Calculated properties

With WC, we obtain for a (0001) slab of hcp Gd (d_slab = 8.7 Å) a largest atomic spin magnetic moment of 7.269 μB.
With PBE+D3(BJ), we obtain for a 2D slab of WSSe (R3m, No. 160) (1 monolayer) a cleavage energy Ecl of 0.6 J/m2.
Calculations on a substitutional Cd impurity at the In site (site 1 of 3) in ordered Sc0.625In0.375N (Cm, No. 8) (1/6 substitution) with DFT-PBE yield a calculated widest gap in the density of states around EF of 1.055 eV and a calculated gap between the highest occupied and lowest unoccupied levels of 0.000 eV.
With EAM (force field), we obtain for a (10-10) slab of NiAl (R-3m, No. 166) (d_slab = 6.3 Å) a surface formation energy of 1.7 J/m2.
With PET-OMat-S (machine-learned potential), we obtain for a substitutional Ga impurity at the Ge site in Ge3N4 (I-43d, No. 220) (1/12 substitution) a substitution energy of 0.3 eV.
With DFT-PBE, we obtain for a (10-10) slab of wurtzite CuI (d_slab = 14.9 Å) an average distance from each atom to its closest neighbor of 2.600 Å, a slab thickness d between the centres of the outermost atoms of 12.70 Å and a shortest interatomic contact of 2.521 Å.
Calculations on LaBr2Cl (Pm) with PBEsol0 yield a calculated widest gap in the density of states around EF of 5.498 eV and a calculated gap between the highest occupied and lowest unoccupied levels of 5.498 eV.
With DFT-r2SCAN, we obtain for a neutral vacant Sn site (site 1 of 2) in ordered Sn0.5Si0.5O2 (P2, No. 3) (36-site supercell) a net spin magnetic moment per cell of 2 μB and a largest atomic spin magnetic moment of 0.319 μB.
With DFT-PBE, we obtain for a neutral H interstitial in NbWMo2S8 (P1) (24-atom cell, from the pure elements) (remark: doubtful: it includes the strain energy of another functional's geometry) a formation enthalpy of 0.0 eV.
With revPBE, we obtain for a (110) slab of Li2AgSn (Fm-3m, No. 225) (d_slab = 6.7 Å) (remark: doubtful: it includes the strain energy of another functional's geometry) a surface formation energy of 0.5 J/m2.
Calculations on the (10-10) surface of NiZnSn2 (P-3m1) (3.6 Å film) with DFT (LDA) yield a DOS near EF (about ±0.2 eV) of 0.680 states/eV per atom.
With DFT-PBE, we obtain for the (10-10) surface of NiAs-type CrSb (P63/mmc) (3.5 Å film) a surface formation energy of 0.9 J/m2.
Calculations on a (100) slab of eta2-AlCu (d_slab = 15.9 Å) with WC yield a DOS near EF (about ±0.2 eV) of 0.264 states/eV per atom.
With DFT-PBE, we obtain for a substitutional P impurity at the S site (site 2 of 3) in NbWS3Te (P3m1, No. 156) (1/12 substitution) (remark: doubtful) a DOS near EF (about ±0.4 eV) of 0.506 states/eV per atom.
With PET-OMAD-S (machine-learned potential), we obtain for ordered Cd0.5Hg0.5ZnPBr0.25Cl0.75 (Fmm2, No. 42) an arithmetic mean of the Voigt and Reuss shear moduli of 14.43 GPa, a modulus of elasticity (Hill average) of 38.33 GPa, a maximum zone-centre phonon frequency ω_max of the modelled cell of 386.1 1/cm, an energy relative to the composition-weighted average of CdHgZn2P2Br2 and CdHgZn2P2Cl2 in their Pmm2 forms of -0.682 meV per atom, a Poisson's ratio νH in the Hill approximation of 0.328 and a polycrystalline longitudinal sound velocity of 3.344 km/s.
With DFT-r2SCAN, we obtain for ordered Al0.5Ga0.5Sb (P-4m2, No. 115) a Debye temperature derived from elastic moduli of 283.2 K.